formula & symmetry & system & method & remark & result \\
\hline
polar orthorhombic hafnium(IV) oxide & #29 & defect pair of a vacancy on the oxygen sublattice and a substitutional magnesium impurity at the hafnium site, charge -1, spin 1/2, on the O site with 3 Hf at a mean 2.10 Å, about C1 symmetry, nucleus: Hf with 7 O at 2.04 to 2.27 Å, 3.52 Å from the atom with the most spin & r2SCAN on HSE06 geometries & the electron may be partly the host's own & Voronoi spin population of the atom 0.007 electrons \\
non-crystalline Ga-Zn oxide of metal composition Ga:Zn = 5:1 & - & O atom (bonded to 1 Ga and 2 Zn; 3.61 Å from the defect) at interstitial H (charge +1; as a hydroxyl; nearest metals Ga at 2.4 Å, Ga at 2.5 Å, Ga at 2.9 Å, Ga at 3.0 Å and Ga at 3.0 Å) & HSE06 on r2SCAN geometries & such values missed their lab check; a learned potential made the glass & oxygen-17 quadrupolar coupling C_Q 5.34 MHz \\
GaN(101̄0) clean surface & - & reaction NH3(g) → NH2* + H* (dissociative adsorption; NH2 goes to the B atom and H to the N atom) at two bonded surface atoms (bare B and bare N), 1.32 nm² cell & r2SCAN+rVV10 & - & ZPE(TS) − ZPE(separated reactants) -0.02 eV; zero-point vibrational contribution to the energy of reaction, with the separated reactants as the zero of energy and the product as the final state 0.12 eV \\
excess oxygen atom in a-TaB₂ & - & mean over cells & r²SCAN & not checked against measurements; a saddle's energy may be too low, if the glass itself settled; one hop may have a higher saddle; an unconverged hop may be higher; a learned potential made the glass & zero-point correction to the activation energy of permeation (from triplet O2 gas) 0.03 eV \\
Pca2₁ HfO₂ with Sc on 6.25% and V on 6.25% of the cation sites & - & stress-free, one quasi-random Hf28Sc2V2O64 cell, lowest unconstrained path found for polarization reversal in 32 formula units & HSE06 on r2SCAN+rVV10 geometries & - & calculated E_gap (at the transition state) 3.58 eV \\
bare W(110) slab & - & O atom (in C3NiO3; bonded to C) of the adsorbed product of the step Ni(CO)4 → Ni(CO)3* + CO*, coverage 0.88 per nm² & PBEsol ΔSCF on r2SCAN+rVV10 geometries & not checked against measurements; the product may have lower forms; a charge-transfer final state, so the main line may lie higher & O 1s binding energy shift relative to O bonded to C in gas-phase Ni(CO)₄ (work function of the adsorbate-free surface added) -2.70 eV \\
Al(N(CH3)2)2(Me-amd) adsorbed on Al-terminated Ni2Al3(10-11) & - & Me-amd: N,N'-dimethylacetamidinate & rev-vdW-DF2 & this method missed its lab check on binding energies & free energy of adsorption with harmonic vibrational contributions at 200 °C and 10 Pa -1.33 eV; free energy of adsorption with harmonic vibrational contributions at 300 °C and 10 Pa -0.94 eV; free energy of adsorption with harmonic vibrational contributions at 400 °C and 10 Pa -0.56 eV \\
α-aluminum(III) oxide & #167 & defect pair of a substitutional nitrogen impurity at the oxygen site and a substitutional germanium impurity at the aluminum site, in its lowest form at each charge & DD-r2SCAN & the supercell may bias an open shell's anisotropy; not checked against measurements & lowest principal value of the force dipole tensor at defect charge q = +1, Fermi level at the top of the valence band (positive when it dilates the crystal) 1.8 eV; second-largest principal value of the elastic dipole tensor Pij at q = +1 with the Fermi level at the valence band edge (positive sign for expansion) 5.2 eV; largest principal elastic dipole component, q = +1, Fermi level referenced to and set at the VBM (positive sign for lattice dilation) 11.4 eV \\
ordered Sc₀.₁₂₅Al₀.₈₇₅N & #8 & substitutional zinc impurity at the aluminum site, an ordered alloy, on the 2a site with 4 N neighbours at a mean 1.91 Å & DD-RSH-CAM & a further charge may be stable; this method missed its lab check & highest stable charge state 0.00 e \\
thermal ALD of iridium on Ir(100) with Ir(CH₂CHCH₂)(CO)₃ as the precursor, followed by O₂ and then H₂ & - & doses: 10 Pa for 2 s then 100 Pa for 10 s then 100 Pa for 10 s, with 5 s purges & a mean-field microkinetic model on optB88-vdW//rev-vdW-DF2 (worse than guessing on published processes) & this model missed its lab check; the precursor already loosens a ligand as it lands; the model has no sink for the precursor's carbon, so any that stays limits growth; the window has gaps & onset temperature of the ALD window in a scan from 50 to 400 °C 50 °C \\
indium gallium zinc oxide & #10 & substitutional technetium impurity at the gallium site, Ga and Zn ordered in rows, charge +1, spin 3/2, about Cs symmetry, nucleus: O with 1 Ga at 1.87 Å, 1 Tc at 1.96 Å and 1 Zn at 2.05 Å, 1.96 Å from the atom with the most spin, mean of 2 alike & DD-PBE0 on HSE06 geometries & - & ¹⁷O Fermi contact term -16.7 MHz; uniaxial hyperfine constant b of the oxygen-17 nucleus (A∥ = a + 2b) 4.06 MHz; electric quadrupole interaction constant eQV_zz/h of O-17 5.04 MHz; Voronoi spin population of the atom 0.133 electrons \\
aqueous hydrolysis of the silicon–nitrogen bond by H2O in silicon nitride modeled as the SiF₃-N(SiH₃)₂ cluster & - & 6 further explicit waters, in pure water, associative path & ωB97M-V/SMD//B3LYP-D4 & this method missed its lab check; the change with temperature is unreliable; the vibrations don't confirm a saddle; ωB97M-V's Si-N barriers are far below those from measured etch rates & Gibbs energy of activation at 80 °C taken as the largest increase from the reactants or any preceding minimum 43.0 kJ/mol; lg(k/s⁻¹) per bond from Eyring theory in pure H2O at 80 °C 6.5; Gibbs energy of activation at 160 °C taken as the largest increase from the reactants or any preceding minimum 56.9 kJ/mol; lg(k/s⁻¹) per bond from Eyring theory in pure H2O at 160 °C 6.1 \\
beta-trisilicon tetranitride & - & rhodium in an interstitial position, charge +1, spin 1, about S6 symmetry, nucleus: N with 3 Si at 1.76 Å and 1 Rh at 2.46 Å, 2.46 Å from the atom with the most spin, mean of 6 alike & HSE06 & - & PAW-sphere p spin population of the atom 0.039 electrons \\
bare, unpassivated (1̄11) surface of the monoclinic polymorph of ZrO₂ & - & surface Zr atom (bonded to 6 O, and to Cl of the adsorbate; 1.3 Å below the adsorbate-free surface's top heavy atom; one of 4 alike) beside reacted WCl6 (split into Cl5W (on O and Zr) and Cl (on Zr)), coverage 0.75 per nm² & r2SCAN on r2SCAN+rVV10 geometries & other products may be lower & Bader atomic charge q(Zr) in the electronic ground state 2.62 e; final-state Bader charge of Zr, including the core-hole charge 2.65 e; spread of initial-state Zr 3d5/2 binding-energy shifts over like sites (maximum minus minimum) 0.46 eV \\
HfSiO4 & I41/amd & Al on Si's site next to Si on Hf's site, charge -2, spin 1/2, about C1 symmetry, nucleus: O with 2 Si at 1.65 to 1.76 Å and 1 Hf at 2.35 Å, 1.76 Å from the atom with the most spin & HSE06 & - & ¹⁷O Fermi contact term -86.9 MHz; uniaxial hyperfine constant b of the oxygen-17 nucleus (A∥ = a + 2b) -7.74 MHz; electric quadrupole interaction constant eQV_zz/h of O-17 -4.81 MHz; quadrupole asymmetry parameter 0.77; Voronoi spin population of the atom 0.052 electrons; s-orbital spin population in the atom's PAW sphere 0.009 electrons \\
vanadium(IV) carbide & #225 & one B atom captured by the V monovacancy, B next to 4 C, host C displaced off the lattice sites, including the vacancy's formation, B taken from α-rhombohedral B, removed V referred to the pure element & r²SCAN & not checked against measurements; run without spin, though r2SCAN would give the crystal moments & solution energy without ZPE correction 3.67 eV \\